First-principles data

compound & space group & case & theory & remark & result \\
\hline
interstitial C at the (8 $\bar{9}$ 1 5)/(4 $\bar{3}$ $\bar{1}$ $\bar{1}$5) asymmetric grain boundary (86°) of hcp Ru & - & site ranked 2 of 84 by stability with a machine-learned interatomic potential (1 = most stable), 0.97 solute atoms/nm² & RPBE & not checked against measurements & solute energy relative to that at its most favourable site in bulk Ru (negative values indicate a segregation tendency) -1.31 eV \\
gaseous IrI(CO)2 & - & name: dicarbonyliodoiridium & ωB97M-V//ωB97X-D3(BJ) & - & root-mean-square radius of the excess electron's orbital at the optimized anion geometry 2.1 Å \\
Si–O scission by OH⁻(aq) in the SiF$_{3}$-OGe(OH)$_{3}$ cluster representing the oxide of SiGe & - & 3 additional explicit water molecules, 1 M etchant, associative mechanism & ωB97M-V/SMD//B3LYP-D4 & this method missed its lab check; the change with temperature is unreliable & activation free energy at 80 °C (largest rise from the reactants or any earlier minimum) 64.5 kJ mol⁻¹; decadic logarithm of the Eyring–Polanyi rate per bond in s⁻¹ at 80 °C with etchant at 1 mol dm⁻³ 3.3 \\
gaseous SbH2(SiH3) & - & name: dihydrido(silyl)antimony & CCSD(T)//ωB97X-D3(BJ) & not checked against measurements; the ion is at best metastable & EA_ad -0.13 eV; VDE (anion) 0.80 eV \\
H-covered GaN(0001) surface & - & reaction Ga(CH3)3(g) + H* → Ga(CH3)2* + CH4(g) (exchange with a surface group; the molecule's C atom bonds to the surface group's H atom, and the rest of the molecule stays on the surface) at a surface Ga atom, θ(H) = 3/4, in-plane cell area 1.05 nm² & transition-state theory on rev-vdW-DF2//r2SCAN+rVV10 & not checked against measurements; other bonds change too & log10 r (r in s⁻¹ per free site), from the gas phase at 1 Torr and 700 °C -5.4; log10 r (r in s⁻¹ per free site), from the gas phase at 1 Torr and 900 °C -4.4; log10 r (r in s⁻¹ per free site), from the gas phase at 1 Torr and 1100 °C -3.7 \\
beta-MoGe$_{2}$ & I4/mmm & at the r2SCAN equilibrium geometry & HSE06 & - & specific Sharvin conductance, (001) plane 0.0770 ×10¹⁵ S/m²; specific Sharvin conductance, (100) plane 0.0819 ×10¹⁵ S/m²; specific Sharvin conductance, (110) plane 0.0843 ×10¹⁵ S/m²; specific Sharvin conductance, (101) plane 0.0902 ×10¹⁵ S/m²; specific Sharvin conductance, (111) plane 0.0883 ×10¹⁵ S/m² \\
Cl transfer from adsorbed Al(N(CH$_{3}$)$_{2}$)2Cl to the Al-terminated Al$_{3}$Ti(110) surface to leave adsorbed Al(N(CH$_{3}$)$_{2}$)2 & - & - & r2SCAN+rVV10//rev-vdW-DF2 & the same calculation in rev-vdW-DF2 missed its lab check & E$_{a}$ from the adsorbed reactant 0.48 eV; apparent activation energy relative to the gas-phase reactant -2.52 eV \\
polar orthorhombic (Pca21) HfO2 & - & stress-free, uniform polarization reversal with the polar and spacer layers swapping roles & r2SCAN+rVV10 & - & mean anion–cation relative displacement 0.572 Å; average dynamical charge per anion along the switching path -1.95 e \\
bare Si(100), with buckled dimers (p(2×2)) & - & surface Si atom (bonded to H and 3 Si, and to B of the adsorbate; 0.5 Å below the adsorbate-free surface's top heavy atom) beside intact adsorbed BH3, coverage 0.85 per nm² & PBEsol ΔSCF on r2SCAN+rVV10 geometries & its lab check passed, but had no case like this; partly dissociated, with a bond stretched by over 18% & binding energy E$_{b}$ of the silicon 2p3/2 level with respect to the vacuum level of the surface without adsorbates (calibrated to one measured line) 104.71 eV; E$_{B}$(Si 2p3/2) − E$_{B}$(substrate Si 2p3/2) 0.37 eV \\
amorphous SiO$_{2}$ surface bearing 4.1 OH groups per nm² & - & reaction [C2H3O2]* + HfI4 → I* + [C2H3O2]HfI3 at a full inhibitor layer of acetic acid (bound by AcOH + OH* → C2H3O2* + H2O; 3.4 per nm²), less one molecule per cell,, 1.45 nm² periodic slab, gas held at 10 Pa & transition-state theory on r2SCAN+rVV10 & not checked against measurements; one patch of a glass that a learned potential made; the slab has a lower form; with estimated vibrations & log10 of the first-order pre-exponential factor for reaction of the adsorbed species in s⁻¹ at 250 °C 13.1; log10 of the forward rate constant from the adsorbed state (s⁻¹) at 250 °C -4.0 \\
a-In–Ga–Zn–O with cation ratio In:Ga:Zn = 1:3:6 & - & O atom (bonded to 1 Ga and 3 Zn; 3.25 Å from the defect) at interstitial H (charge -1; as H on metal; nearest metals Zn at 1.7 Å, Zn at 1.7 Å, Zn at 2.9 Å, Ga at 3.0 Å and Zn at 3.3 Å) & r²SCAN & such values missed their lab check; a learned potential made the glass; usually not the lowest form at this charge; includes a lasting rearrangement of the glass; the sign means little, as η is near 1 & C_Q(¹⁷O) -1.40 MHz; quadrupolar asymmetry 0.96 \\
gas-phase reaction BCpMe2 → BCpMe + Me & - & - & PBE0-D3(BJ) & - & B-C bond length to the leaving ligand in the reactant 1.569 Å; overall Wiberg-Mayer bond order between the leaving ligand and the rest of the complex 1.03; reciprocal of the compliance constant of the bond that breaks 364 N/m; QTAIM charge of the leaving ligand in the reactant -0.67 e; electronic dissociation energy with fragments kept at their geometries in the reactant 485 kJ mol⁻¹ \\
clean TiN (100) facet & - & HfI4 adsorbed, supercell area of 1.16 nm² & r2SCAN+rVV10 & - & adsorption-induced change in cell dipole moment, positive with the positive end outward -0.73 e Å; ΔWF upon adsorption 1.09 eV; shift in the adsorption energy due to zero-point vibrations 0.03 eV; harmonic adsorption entropy at 250 °C and 1 bar -206 J/(mol K) \\
aqueous cleavage of the Ge-Ge bond of GeH2(GeH3)-GeH3 (a cluster model of germanium) by water (helped by ethylenediamine) & - & direct mechanism with no adduct intermediate, 3 additional explicit waters, etchant concentration 1 mol/L & PBE0-D3(BJ)/SMD//B3LYP-D4 & this method missed its lab check; ωB97M-V's barriers for Ge and SiGe are far above those from measured etch rates & activation free energy at 25 °C (largest rise from the reactants or any earlier minimum) 120.7 kJ mol⁻¹; decadic logarithm of the Eyring–Polanyi rate per bond in s⁻¹ at 25 °C with etchant at 1 mol dm⁻³ -8.3 \\
gas-phase reaction V(NtBu)(NMe2)3 → V(NtBu)H(NMe2)2 + MeN=CH2 & - & - & ωB97M-V//PBE0-D3(BJ) & not checked against measurements & single-step enthalpy barrier at 298 K 188.3 kJ mol⁻¹; Gibbs free energy of activation at 298 K and 1 bar (one step) 193 kJ mol⁻¹; Gibbs free energy of activation at 500 K and 1 bar (one step) 195 kJ mol⁻¹; Gibbs free energy of activation at 700 K and 1 bar (one step) 197 kJ mol⁻¹ \\
aluminum-doped germanium (Fd-3m) with a substitutional dopant concentration of 8.1×10²⁰ cm⁻³ (1.85 at.%) & - & periodic dopants in the neutral charge state, undoped r2SCAN lattice vectors, spin-orbit effects omitted, bottom of the conduction band taken at L & r²SCAN & the same calculation in HSE06 missed its lab check; the band edge that is followed isn't the host's outermost in this method & computed energy gap change of the dopant-free host with an equal number of holes in a homogeneous neutralizing background 0.009 eV \\
rock salt MgO & - & Mg-site vacancy ($\mathrm{V_{Mg}}$), defect charge +1, electron spin 3/2, point symmetry close to C_2v & PBEsol on HSE06 geometries & HSE06, which gave the structure, may spread the hole too far & total magnesium spin population -0.04 electrons; total oxygen spin population 3.04 electrons \\
a-In–Ga–Zn–O with cation ratio In:Ga:Zn = 1:4:1 & - & In atom (with a share of the trapped electrons; neighbours O at 2.13, 2.25, 2.43 and 2.45 Å; nearest metal Zn at 2.62 Å; 3.02 Å from the defect) at interstitial H (charge -1; as a hydroxyl; nearest metals Ga at 2.4 Å, Zn at 2.5 Å, Zn at 2.5 Å, Ga at 2.8 Å and In at 3.0 Å) & LAK on r2SCAN geometries & such values missed their lab check, which had only other elements; a learned potential made the glass; it may ionize in a larger cell; metals trap two of the electrons, and in HSE06 such forms are almost never as stable as charge +1 & ¹¹⁵In NQCC (C_Q) -370 MHz; quadrupolar asymmetry 0.31 \\
gas-phase reaction SiH3(NEt2) → SiH2 + HNEt2 & - & - & PBE0-D3(BJ) & not checked against measurements; the saddle lies below the separated products & single-step enthalpy barrier at 298 K 257.7 kJ mol⁻¹; ΔS^‡ for one step at 298 K, 1 bar -6 J/(mol K) \\
2H-MoTe$_{2}$ & - & P-on-Mo substitution ($\mathrm{P_{Mo}}$) & DD-RSH-CAM & a charge may not be stable; this method missed its lab check & lower end of the stable charge-state range -2 e \\
zinc blende BN & - & Sb-on-B substitution ($\mathrm{Sb_{B}}$), q = +1, 1 unpaired spin, defect density 1e20 cm⁻³, RTA at 300 K without phonon-carrier scattering & PBEsol (partly with r2SCAN force constants) + T-matrix and Boltzmann transport & the same calculation in r2SCAN missed its lab check on dopants that give free carriers; the defect's scattering is probably a little low; leaves out scattering by the defect's spin or reorientation; from a small supercell, whose images affect the defect strongly & frequency below which phonons carry 50% of the heat 12 THz; phonon MFP at 50% thermal conductivity accumulation 72 nm \\
amorphous Ta2O5 with 4.7 OH per nm², carrying the product of MoCl5 → MoCl4* + Cl* (with one of the surface's O pulled off it and onto the Mo in the product's settled form) & - & reaction MoOCl4* + H2 → MoHCl4(OH)*, 1.27 nm² cell, gas at 10 Pa & transition-state theory on rev-vdW-DF2//r2SCAN+rVV10 & not checked against measurements; a higher saddle may lie on the way; one patch of a glass that a learned potential made; the precursor's own reaction is doubtful; the reference surface relaxed to a lower form; the slab has a lower form; with estimated vibrations & log10 of the forward rate constant from the adsorbed state (s⁻¹) at 250 °C -7.3 \\
cleavage of the Al(NCO)–NCO bond in gas-phase Al(NCO)$_{2}$ & - & - & B2GP-PLYP-D3(BJ)//ωB97X-D3(BJ) & not checked against measurements & bond dissociation energy (BDE) at 0 K 3.37 eV \\
α-Al$_{2}$O$_{3}$ & R$\bar{3}$c & interstitial H diffusion, path: the lowest for long-range travel, charge +1 & PBEsol & not checked against measurements & lowest principal value of the elastic dipole difference, saddle point minus orientation-averaged ground state (positive = expansive) -3.9 eV; intermediate principal value of the saddle-point elastic dipole tensor relative to the orientation-averaged ground state (positive = expansive) -1.3 eV; maximum eigenvalue of the elastic dipole difference P$_{saddle}$ − ⟨P$_{gs}$⟩, with ⟨ ⟩ the average over orientations (positive = expansive) 7.4 eV \\
isolated system of one neutral chlorine atom and one neutral germanium atom & - & unrestricted formalism, lowest electronic state obtained & scalar-relativistic r2SCAN & - & 2M_S at R = 0.5 Å 3; 2M_S at R = 0.6 Å 1; 2M_S at R = 0.7 Å 1; 2M_S at R = 0.8 Å 1; 2M_S at R = 0.9 Å 1; 2M_S at R = 1 Å 1 \\
water interstitial (H2O or 2 OH) in amorphous In-Ga-Zn oxide of atomic ratio In:Ga:Zn = 4:1:1 & - & at a site beside a void where it rests at charge 0 as two hydroxyls, with O bonded to In at 2.06 Å, In at 2.18 Å, and O bonded to Zn at 1.98 Å, In at 2.10 Å, Fermi level at the conduction band minimum, against water vapour & DD-PBE0 & a learned potential made the glass; not checked against measurements, and a related check on crystals missed; without dispersion; one site in one model; includes a lasting rearrangement of the glass & formation energy of the defect in the 0 charge state -1.96 eV \\
NbN & P$\bar{6}$m2 & Co diffusion via vacancies, Nb-site substitutional–vacancy pair, vacancy also on the Nb site & r²SCAN & this method missed its lab check & activation energy for diffusion with a frozen-in vacancy concentration 1.88 eV \\
β-Ga$_{2}$O$_{3}$:Mo (C2/m, [Mo] = 6.3×10²⁰ cm⁻³, on 1.67% of Ga sites) & - & r2SCAN cell dimensions of the dopant-free crystal, periodic neutral dopants on 6-coordinate sites with O ligands, spin-orbit effects excluded & TASK on r2SCAN geometries & not checked against measurements & magnetic moment per dopant atom 3 μ_B; spin magnetic moment at the Mo site 2.64 μ_B; magnetic moment on the neighbours of Mo -0.02 μ_B \\
the reaction Ir(C2H5)F5* → IrF5* + C2H5* on Ir(111) & - & - & optB88-vdW//rev-vdW-DF2 & the same calculation in rev-vdW-DF2 missed its lab check; only an estimate, as no saddle converged & E$_{a}$ from the adsorbed reactant 1.55 eV \\
diamond (C) & - & Ru substitutional ($\mathrm{Ru_{C}}$) & r²SCAN & - & nearest-neighbour distance d$_{NN}$ of Ru (neighbour: C), charge +1 1.81 Å; off-center distance of the Ru dopant, charge state +1 0.03 Å \\
a free-standing (100) film of 8 cation layers cut from tetragonal (P42/nmc) Hf0.5Zr0.5O2 & - & indexed on a 3.6 × 3.6 × 5.2 Å cell, Hf and Zr in alternate planes, with 3 H2O taken up on each face per 37 Å² cell & PBEsol on r2SCAN+rVV10 geometries & the same calculation in r2SCAN+rVV10 missed its lab check; it may have no barrier to the lower form; only metastable & surface energy γ (mean of both faces, relative to the crystal and free H2O at 0 K) -0.30 J/m² \\
ordered Ga$_{0.125}$Al$_{0.875}$N & Cm & Mo-on-Al substitution ($\mathrm{Mo_{Al}}$), ordered alloy, Wyckoff position 4b, coordinated by 4 N at an average distance of 1.89 Å & DD-RSH-CAM & - & most positive stable charge 3 e; lower end of the stable charge-state range -2 e \\